We ran optB88-vdW//r2SCAN+rVV10 on the reaction O-H* + MoO2Cl2 → O-MoO2Cl* + HCl at a full inhibitor layer of butanoic acid (bound by nPrCOOH + OH* → C4H7O2* + H2O; 3.4 per nm²) on amorphous SiO2 with 4.1 OH per nm² (1.45 nm² cell) (remark: not checked against measurements; an unconfirmed saddle; one patch of a glass that a learned potential made; the slab has a lower form) and found that its apparent activation energy relative to the separated reactants is 0.76 eV and its surface reaction barrier starting from the adsorbed state is 1.66 eV.
We ran optB88-vdW//r2SCAN+rVV10 on the reaction Ru(tmm)(CO)3 → C7H5O3Ru* + H* (by C-H scission; Ru(tmm)(CO)3 = tricarbonyl(trimethylenemethane)ruthenium) at a full inhibitor layer of acetic acid (bound by AcOH → C2H3O2* + ½ H2; 7.4 per nm²), less one molecule per cell, on clean W(110) surface (surface cell area 1.48 nm²) (remark: not checked against measurements; a lower path may exist) and found that its apparent activation energy relative to the separated reactants is 2.85 eV, its surface reaction barrier starting from the adsorbed state is 3.27 eV and its change in transition-state energy due to the inhibitor (inhibited − uninhibited, most favorable site on each) is 7.44 eV.
When the reaction OH* + aniline → NHPh* + H2O on OH- and NH-terminated β-Si₃N₄(0001) (6.0 OH/nm², 6.0 NH/nm²) (surface cell area 1.50 nm²) is calculated with ωB97M-V//r2SCAN+rVV10 with a CCSD(T) cluster correction (remark: r2SCAN+rVV10 missed its lab check on barriers; the slab has a lower form), the apparent activation energy relative to the separated reactants is 1.88 eV.
When the reaction O-H* + TiCl4 → O-TiCl3* + HCl on a-HfO₂ with an OH site density of 6.7 sites/nm² (surface cell area 1.19 nm²) is calculated with ωB97M-V//r2SCAN+rVV10 (remark: r2SCAN+rVV10 missed its lab check on barriers; one patch of a glass that a learned potential made), the apparent activation energy relative to the separated reactants is -1.34 eV.
We ran optB88-vdW//r2SCAN+rVV10 on the reaction RuCp2 → C10H9Ru* + H* (by C-H scission, on the surface's metal atoms; RuCp2 = bis(cyclopentadienyl)ruthenium) at a full inhibitor layer of butylphosphonic acid (bound by BuPO3H2 → PC4H10O3* + ½ H2; 5.6 per nm²) on clean (100) surface of TiN (surface cell area 1.78 nm²) (remark: not checked against measurements; a surface atom is drawn up, over an unknown barrier; from a constrained structure, not a true saddle; its electronic state is in doubt) and found that its apparent activation energy relative to the separated reactants is 10.34 eV, its surface reaction barrier starting from the adsorbed state is 10.91 eV and its change in transition-state energy due to the inhibitor (inhibited − uninhibited, most favorable site on each) is 9.66 eV.
When the reaction Ru(tmm)(CO)3 → Ru(tmm)(CO)2* + CO* (Ru(tmm)(CO)3 = tricarbonyl(trimethylenemethane)ruthenium) at a full inhibitor layer of ethanol (bound by EtOH → C2H5O* + ½ H2; 5.7 per nm²) on clean Ru(0001) surface (surface cell area 1.57 nm²) is calculated with optB88-vdW//r2SCAN+rVV10 (remark: not checked against measurements; the inhibitors move aside, over an unknown barrier; the top may be a constrained point on the way into the layer), the apparent activation energy relative to the separated reactants is 1.60 eV and the change in transition-state energy due to the inhibitor (inhibited − uninhibited, most favorable site on each) is 4.75 eV.
We ran rev-vdW-DF2//r2SCAN+rVV10 on the reaction O-H* + HfCl4 → O-HfCl3* + HCl (first ligand exchange) on amorphous InGaZnO4 with 6.9 OH per nm² (1.16 nm² cell) (remark: r2SCAN+rVV10 missed its lab check on barriers; one patch of a glass that a learned potential made) and found that its TS energy vs. separated reactants is -1.27 eV and its reverse activation energy from the adsorbed products is 0.26 eV.
When the reaction [C4H9S]* + AlMe3 → Me* + [C4H9S]AlMe2 (AlMe3 = trimethylaluminium) at a full inhibitor layer of butanethiol (bound by BuSH → C4H9S* + ½ H2; 6.1 per nm²), less one molecule per cell, on clean Cu(111) surface (surface cell area 1.48 nm²) is calculated with r2SCAN+rVV10 (remark: not checked against measurements), the apparent activation energy relative to the separated reactants is 0.68 eV, the surface reaction barrier starting from the adsorbed state is 1.23 eV, the reaction energy from the separated reactants to the adsorbed products is 0.03 eV and the energy of the separated products relative to the separated reactants is 0.96 eV.
We ran HSE06-D3(BJ)//r2SCAN+rVV10 on the reaction [C6H6N]* + MoOCl4 → Cl* + [C6H6N]MoOCl3 at a full inhibitor layer of aniline (bound by aniline + OH* → C6H6N* + H2O; 4.5 per nm²) on a-Al₂O₃ with an OH site density of 7.2 sites/nm² (surface cell area 1.11 nm²) (remark: not checked against measurements; a higher saddle may lie on the way; from a constrained structure, not a true saddle; its electronic state is in doubt; one patch of a glass that a learned potential made; the constraint may raise the top; the slab has a lower form) and found that its apparent activation energy relative to the separated reactants is 2.56 eV.
When the reaction HfCl4 → HfCl3* + Cl* at a full inhibitor layer of butylphosphonic acid (bound by BuPO3H2 → PC4H10O3* + ½ H2; 5.9 per nm²), less one molecule per cell, on bare Mo(110) (1.54 nm² cell) is calculated with rev-vdW-DF2//r2SCAN+rVV10 (remark: not checked against measurements; a lower path may exist; an unconfirmed saddle; the reference layer relaxed to a lower form; the top may be a constrained point on the way into the layer), the apparent activation energy relative to the separated reactants is 1.61 eV, the surface reaction barrier starting from the adsorbed state is 1.96 eV and the change in transition-state energy due to the inhibitor (inhibited − uninhibited, most favorable site on each) is 4.46 eV.
We ran r2SCAN+rVV10 on the reaction [C2H3O2]* + Hf(NMe2)4 → NMe2* + [C2H3O2]Hf(NMe2)3* (Hf(NMe2)4 = tetrakis(dimethylamido)hafnium) at a full inhibitor layer of acetic acid (bound by AcOH → C2H3O2* + ½ H2; 6.8 per nm²), less one molecule per cell, on clean Co(0001) surface (surface cell area 1.47 nm²) (remark: not checked against measurements; from a constrained structure, not a true saddle; the true top may be higher) and found that its apparent activation energy relative to the separated reactants is 1.15 eV and its surface reaction barrier starting from the adsorbed state is 1.76 eV.